Computed values

## Ho1 In1 S2 in R-3m
HSE06 with spin-orbit coupling where it matters, at 300 K results
remark: without spin-orbit coupling
valence-band DOS effective mass m_d* from HSE06: 0.35 m0

## defect chalcopyrite ZnGa2Se4
HSE06 with spin-orbit coupling where it matters, at 300 K results
valence-band DOS effective mass m_d* from HSE06: 1.03 m0

## Dy4 S4 Te3 in C2/m
HSE06 with spin-orbit coupling where it matters, at 300 K results
remark: without spin-orbit coupling
valence-band DOS effective mass m_d* from HSE06: 1.57 m0

## Al1 Cu2 In1 S3 Se1 in P1
HSE06 with spin-orbit coupling where it matters, at 300 K results
valence-band DOS effective mass m_d* from HSE06: 1.52 m0

## Ga2 Ge1 N4 Zn1 in Pmn21, carriers: holes
HSE06 with spin-orbit coupling where it matters, at 300 K results
valence-band DOS effective mass m_d* from HSE06: 2.01 m0

## In2SnTe4 in I-4
HSE06 with spin-orbit coupling where it matters, at 300 K results
valence-band DOS effective mass m_d* from HSE06: 1.83 m0

## Cu2 Ga2 S1 Te3 in C2
HSE06 with spin-orbit coupling where it matters, at 300 K results
valence-band DOS effective mass m_d* from HSE06: 0.54 m0

## Ag1 Lu1 Se2 in P212121
HSE06 with spin-orbit coupling where it matters, at 300 K results
valence-band DOS effective mass m_d* from HSE06: 0.58 m0

## Ag1 Cd2 Ga1 Se4 in Cm
HSE06 with spin-orbit coupling where it matters, at 300 K results
valence-band DOS effective mass m_d* from HSE06: 0.86 m0

## Ba1 S3 in P-421m
HSE06 with spin-orbit coupling where it matters, at 300 K results
valence-band DOS effective mass m_d* from HSE06: 1.54 m0

## Zn2SnSiN4 in Pmn21
HSE06 with spin-orbit coupling where it matters, at 300 K results
valence-band DOS effective mass m_d* from HSE06: 2.54 m0

## anti-Ruddlesden-Popper Ca4P2O
HSE06 with spin-orbit coupling where it matters, at 300 K results
valence-band DOS effective mass m_d* from HSE06: 0.98 m0

## Pb2 Se1 Te1 in R-3m
HSE06 with spin-orbit coupling where it matters, at 300 K results
valence-band DOS effective mass m_d* from HSE06: 0.13 m0

## Ag2 Se1 Si1 Te2 in Cmc21
HSE06 with spin-orbit coupling where it matters, at 300 K results
valence-band DOS effective mass m_d* from HSE06: 0.93 m0

## Tl2HgSiSe4 in I-42m
HSE06 with spin-orbit coupling where it matters, at 300 K results
valence-band DOS effective mass m_d* from HSE06: 1.22 m0

## Cu2 Se2 Sn1 Te2 Zn1 in C2
HSE06 with spin-orbit coupling where it matters, at 300 K results
valence-band DOS effective mass m_d* from HSE06: 0.52 m0

## Cd1 P4 in P21/c
HSE06 with spin-orbit coupling where it matters, at 300 K results
valence-band DOS effective mass m_d* from HSE06: 0.30 m0

## stannite-type Ag2ZnSnS4
HSE06 with spin-orbit coupling where it matters, at 300 K results
valence-band DOS effective mass m_d* from HSE06: 1.33 m0

## Ag2 Ga2 S1 Te3 in C2
HSE06 with spin-orbit coupling where it matters, at 300 K results
valence-band DOS effective mass m_d* from HSE06: 0.41 m0

## Ge1 Pt1 Te1 in P213
HSE06 with spin-orbit coupling where it matters, at 300 K results
valence-band DOS effective mass m_d* from HSE06: 0.96 m0

## In4 P1 Sb3 in Pmm2
HSE06 with spin-orbit coupling where it matters, at 300 K results
valence-band DOS effective mass m_d* from HSE06: 0.18 m0

## As2 Ge1 in Pbam, carriers: holes
HSE06 with spin-orbit coupling where it matters, at 300 K results
valence-band DOS effective mass m_d* from HSE06: 0.92 m0

## CuZn2GaS4 in I-42m
HSE06 with spin-orbit coupling where it matters, at 300 K results
valence-band DOS effective mass m_d* from HSE06: 1.10 m0

## Ag1 S1 Tl1 in Pnma
HSE06 with spin-orbit coupling where it matters, at 300 K results
valence-band DOS effective mass m_d* from HSE06: 1.46 m0